Compound; Symmetry; Case; Functional; Remark; Result
free-standing slab model of the anatase (I41/amd) TiO2 (101) surface containing 6 cation layers; -; 2×1 cell, bare, doped with 1 Zr for Ti per 39 Å² cell, dopants in the second cation layer; LDA on r2SCAN+rVV10 geometries; the same calculation in r2SCAN+rVV10 missed its lab check; segregation energy from the film's middle (negative if favorable) -0.058 eV per Zr
gaseous ZnCl(Me-amd); -; name: chloro(N,N'-dimethylacetamidinato)zinc; G0W0@ωB97X-D3(BJ)//ωB97X-D3(BJ); not checked against measurements; "E_B of occupied level 2 (numbered from the HOMO, degenerate levels grouped) 10.3 eV; E_B of occupied level 3 (numbered from the HOMO, degenerate levels grouped) 10.8 eV; E_B of occupied level 4 (numbered from the HOMO, degenerate levels grouped) 10.9 eV; E_B of occupied level 5 (numbered from the HOMO, degenerate levels grouped) 11.2 eV; E_B of occupied level 6 (numbered from the HOMO, degenerate levels grouped) 12.0 eV; E_B of occupied level 7 (numbered from the HOMO, degenerate levels grouped) 12.4 eV"
polar orthorhombic (Pca21) ZrO2 with La on 6.25% of the cation sites and Cl on 3.12% of the anion sites; -; stress-free, one quasi-random Zr30La2O62Cl2 cell, single domain, axis 1 the long one and 3 along the polarization as counted from fluorite; DFT-LDA; not checked against measurements; "d33 -5.0 pm/V; d31 -0.9 pm/V; d32 -3.1 pm/V; d15 -2.1 pm/V; d24 8.5 pm/V; d33,f with in-plane substrate clamping, along c -6.44 pm/V"
In-Ga-O in the amorphous phase (In:Ga at. ratio 1:5); -; "O atom (bonded to 2 In and 1 Ga; 2.56 Å from the defect) at interstitial H (charge +1; as a hydroxyl; nearest metals Ga at 2.3 Å, In at 2.6 Å, Ga at 2.7 Å, In at 2.9 Å and In at 2.9 Å)"; DFT (r2SCAN); "not checked against measurements; a learned potential made the glass; without the cell's charged background, about 0.2 eV higher per unit of positive charge; with the core hole its sign may differ"; "initial-state ΔBE(O 1s) vs. the O mean in the defect-free film 0.15 eV; ΔE_B(O 1s, initial state) with respect to the same site in the defect-free cell 0.24 eV"
cubic tantalum; Im-3m; interstitial P (P_i), under 1 bar each of PH3 and H2, if no compound forms; PBEsol on rescaled r2SCAN geometries; "not checked against measurements; beyond the dilute limit, so only a formal value"; log₁₀ solubility of P (P/host atomic ratio) at 800 °C -0.8
4H-SiC (P63mc) with Be on 6.25% of the C sites (3.0×10²¹ cm⁻³); -; periodic array of neutral dopants, site beside 4 Si (quasi-cubic), at the undoped r2SCAN lattice, site symmetry 3m, no spin-orbit coupling; TASK on r2SCAN geometries; "not checked against measurements; another form is close in energy, and other methods may prefer it"; "band velocity ratio to the undoped crystal, valence band, unfolded from the dopant superlattice, at the one-hole-per-dopant level 0.79; unfolded valence-band spectral weight retained at the filling level for one hole per dopant atom 61 %; Be-projected weight of the valence band at the energy reached by one hole per dopant 0.5 %; valence-band projection onto the replaced host atom prior to doping, at the Fermi level of one hole per dopant 4.4 %"
4H-silicon carbide; -; Pt atom occupying a Si lattice site (Pt_Si), 4H polytype, charge 0, spin 1, on the hexagonal site of Si, about Cs symmetry, nucleus: Pt with 4 C at 2.03 to 2.09 Å, part of the defect and with the most spin; r2SCAN on HSE06 geometries; "transition-metal guests' couplings missed their lab check; the ground state is unsure; the orbital term is left out, and may be large; in a test radical the isotropic part was over 25% off the all-electron value"; axial hyperfine parameter b for platinum-195 (defined by A∥ = a + 2b) -138 MHz
LaF3(0001) slab; -; ligand transfer F* + SnCl4 → Cl* + SnFCl3, which hands Cl to a top La atom (originally bonded to 9 F), 1.33 nm² cell; rev-vdW-DF2//r2SCAN+rVV10; not checked against measurements; "initial-state adsorption energy E_ads (negative values indicate binding) -0.95 eV; ΔE_rxn (separated reactants → separated products) 0.23 eV; ΔE_rxn (separated reactants → adsorbed products, before desorption) -0.70 eV; desorption energy of the gaseous reaction product 0.93 eV"
O interstitial in amorphous In-Ga-Zn-O (In:Ga:Zn = 5:1:6); -; at a site where it rests at charge 0 as a peroxide ion, with O bonded to Zn at 1.97 Å, Zn at 1.99 Å, and O bonded to In at 2.15 Å, In at 2.24 Å; HSE06 (relaxed in HSE06); "a learned potential made the glass; not checked against measurements, and a related check on crystals missed; the RPA puts such levels lower in energy; one site in one model; includes a lasting rearrangement of the glass"; trap depth E_c − E_t (-2/0) 0.63 eV
hydroxylated (0001) slab of wurtzite ZnO (bridging OH: 5.6 nm⁻²); -; "O atom (in C2H7InNO; bonded to H and In) of the adsorbed product of the step O-In(NMe2)2* + H2O → O-In(NMe2)(OH)* + HNMe2 (earlier: In(NMe2)3 monomer binds at O-H and loses NMe2 as HNMe2), coverage 0.92 per nm²"; r2SCAN ΔSCF on r2SCAN+rVV10 geometries; "its lab check passed, but had no case like this; the slab has an unscreened polarization field; the slab's own field lowers the top's lines by roughly 0.2 eV against the substrate's; the product may have lower forms"; "O 1s core ionization energy (relative to the vacuum level of the surface with no adsorbate, calibrated using one experimental peak) 534.10 eV; XPS chemical shift of O 1s from the substrate component 0.83 eV; initial-state contribution to the O 1s core-level shift relative to the substrate peak -0.59 eV"
heavily boron-doped In2O3 (Ia-3) with 6.25% indium-site substitution (1.9×10²¹ cm⁻³); -; periodic array of neutral dopants, site beside 6 O, at the undoped r2SCAN lattice, site symmetry 1, no spin-orbit coupling; HSE06 on r2SCAN geometries; "not checked against measurements; another form is close in energy, and other methods may prefer it"; free-carrier-to-dopant ratio n_free/N_dop (carriers in host bands) 0.00
the reaction Ru(chd)(CO)3* → Ru(CO)3* + chd* on Ru(10-15) precovered with 5.9 NH per nm²; -; 1.69 nm² cell, chd: 1,3-cyclohexadiene; optB88-vdW//rev-vdW-DF2; "the same calculation in rev-vdW-DF2 missed its lab check on clean surfaces' barriers; the layer rearranges into a higher form than its reference, and a lower one may exist; the search may have missed a lower arrangement of the layer; DFT didn't follow the whole path"; apparent activation energy relative to the gas-phase reactant -1.28 eV
cubic calcium fluoride; Fm-3m; vacancy-assisted diffusion of substitutional Al on Ca sites, path: the lowest for long-range travel, charge -1; DFT (PBEsol); not checked against measurements; diffusion energy barrier 1.46 eV
(10-10) face of GaN whose topmost Ga atoms each carry one NH2 and whose topmost N atoms each carry one H; -; "band of the Ga-N stretch of NH2 bonded to Ga and Hf (mixed with the Ga-N stretch of NH bonded to Ga and Hf; Hf-N stretch of NH bonded to Ga and Hf; one mode per cell) at the reacting site after the step N-H* + HfCl4 → N-HfCl3* + HCl, 1.0 nm² cell"; r2SCAN+rVV10; the product may have lower forms; "ω_harm 527 1/cm; harmonic frequency with H replaced by D 510 1/cm"
interstitial O atom in the vicinity of the a-HfO2/a-In2O3 interface; -; 5.0 Å into the amorphous In2O3 from interface 2, bonded to 2 In + 1 O at charge +2, bonded to 3 In at charge -2; TASK; "one site in one model; includes a wider rearrangement of the stack; the defect moves or rebonds away from this site; not converged with the cell's size; the same calculation in HSE06 missed its lab check"; effective correlation energy U for defect charge q = -1 -0.61 eV
α-cristobalite SiO2(101) with 4.9 single silanols per nm²; -; "band of the rock of CH3 bonded to N (mixed with the antisymmetric N-C stretch of CH3 bonded to N; the 2nd highest in wavenumber of 3 such; 8 modes per cell) at the reacting site before the step O-Mo(NMe2)3* → O-MoH(NMe2)2* + MeN=CH2 (earlier: Mo(NMe2)4 binds at O-H and loses NMe2 as HNMe2), 1.6 nm² cell"; r2SCAN+rVV10; such values missed their lab check in r2SCAN+rVV10; "harmonic freq. (intensity-weighted avg.) 1063 1/cm; harmonic frequency with H replaced by D 833 1/cm"
Os; P63/mmc; F migration by the interstitial mechanism, at the highest saddle for diffusion along [001], F next to 6 Os; DFT (r2SCAN); -; "QTAIM atomic charge q(F) -0.77 e; F Bader volume 6.5 Å3"
freestanding ZrO2 membrane with (101) faces and 6 cation layers, derived from the tetragonal P42/nmc polymorph; -; indexed on a 3.6 × 3.6 × 5.2 Å cell, with 2 H2O taken up on each face per 45 Å² cell; r2SCAN on r2SCAN+rVV10 geometries; not checked against measurements; "E − E_ref (ref.: bulk monoclinic P21/c with isolated H2O at 0 K) 145.3 meV per cation; bulk energy of the parent phase with respect to monoclinic P21/c bulk 79.8 meV per cation"
a-Ga2O3; -; "Ga atom (bonded to 5 O; 3.88 Å from the defect) at an O vacancy holding one H (charge +1; as H on metal; the missing O was bonded to 3 Ga; nearest metals Ga at 1.6 Å, Ga at 2.8 Å, Ga at 3.0 Å, Ga at 3.1 Å and Ga at 3.3 Å)"; DFT (r2SCAN); "such values missed their lab check; a learned potential made the glass"; "⁷¹Ga quadrupolar coupling constant C_Q -7.4 MHz; η_Q 0.44"
surface step Al(CH3)3* + CuI* → Al(CH3)3I* + Cu* on the Al/Cu-terminated (001) surface of η2-CuAl, indexed with b < c < a; -; -; rev-vdW-DF2; further bonds break past the saddle; "transition-state Cu–I bond length for the bond being broken 4.05 Å; Al···I distance in the TS geometry (bond making) 3.05 Å; imaginary frequency of the transition state (magnitude, rigid slab) 58 1/cm; net charge on the adsorbate at the saddle point (Bader partitioning) -1.70 e; ΔZPE‡ (forward) 0.02 eV"
periclase (magnesium oxide); -; interstitial Zn (Zn_i), neutral, 1e20 defects/cm³; HSE06 (partly with r2SCAN force constants) + T-matrix and Boltzmann transport; the same calculation in r2SCAN missed its lab check; phonon thermal conductivity at 300 K including only the defect's force-constant perturbation and not its mass 31.3 W m⁻¹ K⁻¹
a-Al2O3-coated a-SiO2; -; "Al atom (bonded to 3 O at 1.72 to 1.97 Å and 1 Al at 2.57 Å; 2.6 Å from the defect's centre; 0.7 Å into the amorphous Al2O3 from the interface) at an O vacancy with added H (charge -1; 1.4 Å into the amorphous Al2O3 from the interface) in a stack"; HSE06 ΔSCF; "atoms' shifts narrowly missed their lab check; one small model of the interface; includes a wider rearrangement of the stack; the frozen core made Al's shifts 12% off in test molecules"; Al 2p core-level shift relative to the same atom in the defect-free structure -1.33 eV
h-BN; P63/mmc; Mg on B's site next to a vacancy of N, at the measured lattice, charge -1, spin 1/2, about Cs symmetry, nucleus: N with 3 B at 1.47 Å and 1 Mg at 2.34 Å, 4.09 Å from the atom with the most spin; DD-PBE0 on HSE06 geometries; -; "¹⁴N Fermi contact hyperfine constant 3.74 MHz; dipolar hyperfine coupling T of ¹⁴N (A∥ = A_iso + 2T) 0.57 MHz; ¹⁴N quadrupole coupling constant e²qQ/h 0.15 MHz; spin-up minus spin-down electron count in the atom's Voronoi cell 0.010 electrons"
Ga-Zn-O in the amorphous phase (Ga:Zn at. ratio 1:2); -; "O atom (bonded to 1 Ga and 3 Zn; 3.12 Å from the defect) at an O vacancy holding two H (charge 0; as two H on metals; the missing O was bonded to 1 Ga and 3 Zn; nearest metals Ga at 1.8 Å, Zn at 2.1 Å, Zn at 2.2 Å, Zn at 3.1 Å and Zn at 3.2 Å)"; DFT (r2SCAN); "not checked against measurements; a learned potential made the glass; includes a lasting rearrangement of the glass; with the core hole its sign may differ"; "initial-state ΔBE(O 1s) vs. the O mean in the defect-free film 0.58 eV; ΔE_B(O 1s, initial state) with respect to the same site in the defect-free cell 0.18 eV"